DFT results

At the DFT-r2SCAN level, Cu2Mo3Se4 (P-1) shows a bulk modulus B_0 of 52 GPa.
At the DFT-r2SCAN level, cesium lanthanum fluoride (Cs3LaF7) (Cm, no. 8) shows an E_f of -3.19 eV per atom.